1. cubic lead zirconate (space group Pm-3m), under 5 GPa pressure: PET-MAD-S 1.6 (machine-learned potential) lowest optical phonon frequency at Γ (imaginary shown as negative) -149.2 cm-1